Computed values

formula; case; theory; remark; electronic energy of the reactant complex relative to the separated reactants [kJ/mol]; electronic energy of the product complex relative to the separated reactants [kJ/mol]
the aqueous cleavage of the Zn-Te bond of Zn(OH)(H2O)2-TeH (a cluster model of ZnTe) by water; 3 further explicit waters, in pure water, hydrolysis; ωB97M-V/SMD//B3LYP-D4; "this method missed its lab check; includes the metal's uptake of water; the metal may hold too few waters"; -71.1; -22.8